Q: What does r2SCAN+SOC give for a (11-20)-oriented surface of intermetallic AuInSn in R-3m, #166 (d_slab = 4.7 Å)?
A: The calculated energy gap is 0.00 eV.

Task: estimate the HSE06 hybrid DFT result for a (0001)-oriented surface of β-Sn3N4 in P63/m, #176 (d_slab = 5.2 Å).
Answer: electron affinity χ 5.38 eV

Q: What does PBE+D3(BJ) give for W-site Nb (NbW) (site 1 of 4) in W4S7Se in P3m1, #156 (1 out of 16)?
A: The substitution energy is -0.73 eV.

Task: estimate the HSE06@PBE result for the (110) surface of chalcopyrite AgGaSe2 in I-42d (4.2 Å film).
Answer: IP 6.71 eV

Q: What does PET-MAD-S 1.6 (machine-learned potential) give for tungsten molybdenum silicide (WMoSi4) in Cmme, #67?
A: The minimum optical phonon frequency ω_min at the Γ point (imaginary modes negative) is 132.7 1/cm.

Q: What does DFT (PBEsol) give for In2GeSiO7 in Cm (remark: doubtful)?
A: The harmonic mean of the directional hole effective masses is 2.304 mₑ.

Q: What does DFT (PBEsol) give for a (110)-oriented surface of intermetallic ScVMnCo in P4mm, #99 (d_slab = 8.3 Å) (remark: doubtful)?
A: The density of states N(E) averaged over approximately E_F ± 0.2 eV is 1.101 states/eV per atom.

Task: estimate the revPBE+D3(BJ) result for O-site As (AsO) (site 1 of 5) in In2PO5 in P-1, #2 (1 out of 20).
Answer: total spin moment per cell 1 μ_B and maximum local spin moment 0.749 μ_B

Task: estimate the DFT (PBEsol) result for the (010) surface of ScCoSi in Pnma (3.9 Å film).
Answer: density of states N(E) averaged over approximately E_F ± 0.2 eV 0.926 states/eV per atom

Task: estimate the r2SCAN meta-GGA result for the (001) surface of Ta4N5 in I4/m (8.5 Å film).
Answer: WF 2.98 eV

Task: estimate the DFT (PBEsol) result for a neutral Ta vacancy (VTa) in scandium tantalum indium carbide (ScTaInC) in P-6m2, #187 (periodic cell with 32 atoms).
Answer: density of states N(E) averaged over approximately E_F ± 0.4 eV 0.507 states/eV per atom

Task: estimate the DFT (PBE) result for a (100)-oriented surface of lithium molybdenum aluminum oxide (Li3Mo2AlO6) in C2/m, #12 (d_slab = 9.0 Å).
Answer: WF 4.00 eV

Task: estimate the HSE06@PBE result for a neutral Se vacancy (VSe) (site 1 of 2) in Cd5S3Se2 in R3m, #160 (periodic cell with 30 atoms).
Answer: calculated largest eigenvalue gap in the neighborhood of the Fermi level 1.776 eV and calculated gap between the highest occupied and lowest unoccupied levels 1.776 eV

Q: What does DFT (PBE) give for potassium lithium hafnium nitride (KLiHfN2) in P-4m2, #115?
A: The a-axis lattice constant is 3.774 angstrom, the c-axis lattice parameter is 6.193 angstrom, the ρ_calc is 4.755 g/cm3, the average nearest-neighbor distance ⟨d_NN⟩ is 2.252 angstrom and the mean bond length at the Hf site for 4-fold coordination is 2.091 angstrom.

Task: estimate the r2SCAN meta-GGA result for Hf2Nb2C2PN in I4/mmm, #139.
Answer: calculated energy gap 0.00 eV

Task: estimate the SevenNet-l3i5 (machine-learned potential) result for mercury zinc selenide (HgZnSe2) in R3m, #160.
Answer: atomic volume 27.1 Å3/atom